DFT results

At the optB86b-vdW on r2SCAN geometries level, a Cd dopant on a W site (CdW) in tungsten disilicide (space group I4/mmm, no. 139) (remark: not checked against measurements; may not be converged with the cell's size) shows a solution energy of Cd relative to bulk Cd and bulk W of 4.56 eV.